DFT results

PBEsol gives Ag3LiSc4 [P4/mmm] a ΔE_f of -0.18 eV atom⁻¹.

r2SCAN gives anti-CdI2-type Ti2O [P-3m1] (-3% uniaxial strain along [1-100]) a strain averaged over the two transverse directions of 0.786 %.

r2SCAN gives Ir2Ta [Pnma] an incompressibility of 319 GPa.

OFR2 gives O3Se [Cmcm] (2 GPa) (remark: doubtful) a hole effective mass (harmonic mean over directions) of 2.837 m_0.

PET-OMat-S (machine-learned potential) predicts that La5Ag2Sn [I4/mcm] has an atomic volume of 31.4 Å3/atom.

optB88-vdW gives Nb3Si2Sn2Ti [P-6m2] (remark: doubtful: it includes the strain energy of another functional's geometry) a ΔE_f of -0.21 eV atom⁻¹.

OFR2 predicts that Al5Co4Zr [P4/mmm] has a density of electronic states g(E) within roughly 0.2 eV on either side of the Fermi level of 0.419 states/eV per atom.

TM gives Mo2N2SiTi [P4mm] an atomic volume of 11.9 Å3/atom.

r2SCAN predicts that CaNbO6V [Cm] ([010]–[100] shear strain: +3%) (remark: doubtful) has a hole effective mass (harmonic mean over directions) of 3.760 m_0.

PBEsol predicts that AgBaPb6 [P4/mmm] has a density of electronic states g(E) within roughly 0.2 eV on either side of the Fermi level of 0.395 states/eV per atom, a G_VRH of 6.84 GPa, a Young's modulus E in the Hill approximation of 19.44 GPa, a C11 of 51.57 GPa, a C12 of 29.76 GPa and a C13 of 36.95 GPa.

r2SCAN predicts that ordered HgS0.5Se0.5 [Pmmn] (remark: doubtful) has a ΔE_f of -0.07 eV atom⁻¹.

SevenNet-0 (machine-learned potential) gives Ca2MoO5 [C2] ((001) plane strained biaxially by -1.5%) an atomic volume of 15.3 Å3/atom.

PBEsol gives La2O7Sn2 [Fd-3m] (under uniaxial strain of +3% in the [110] direction) an atomic volume of 14.1 Å3/atom.

EAM (force field) gives Fe3Pd3Pt2 [R-3m] (remark: not the ground state) a C44 of 39.68 GPa, a ν (Hill average) of 0.438, a longitudinal sound velocity v_l (polycrystalline) of 4.067 km s⁻¹, a speed of sound (shear waves, polycrystal) of 1.350 km s⁻¹ and a Θ_D (elastic) of 193.6 K.

PBEsol gives As3Ga4In3Sb4 [R3m] ((0001) plane strained biaxially by +2.4%) a strain energy of 10.06 meV atom⁻¹ and an average of the two in-plane principal stresses (tension taken as positive) of 2.312 GPa.

LDA gives Ag2CuIn [P4/mmm] (remark: doubtful) a Fermi-surface average of v_F of 11.66 10⁵ m/s.

MACE-MPA-0 (machine-learned potential) gives Nb8Si [I4/mmm] (remark: doubtful: the cell is unstable against strain in DFT) an incompressibility of 179 GPa.

HSE06 predicts that Pt9AuSn2 [P4/mmm] (+3% biaxial strain in the (001) plane) has a density of electronic states g(E) within roughly 0.4 eV on either side of the Fermi level of 0.643 states/eV per atom and an average of the two in-plane principal stresses (tension taken as positive) of 3.345 GPa.

HSE12 predicts that CS2 [P4_2/mnm] has a calculated direct band gap of 4.381 eV.

PBEsol gives CuCd2GaSe4 [Pmn21] a median energy of optical transitions of 4.054 eV.

PBEsol gives As2CuTb [P4/nmm] ((001) plane strained biaxially by -0.75%) a strain perpendicular to the (001) plane of 0.717 %.

SCAN predicts that WC-type CMo has an atomic volume of 10.3 Å3/atom.

r2SCAN predicts that NbO8SbSc2 [Cmmm] has a ΔE_f of -2.96 eV atom⁻¹.

PBEsol gives an atomically thin sheet of Se2SnZn (+3.6% in-plane biaxial strain) (remark: doubtful) an ionization energy of 5.45 eV.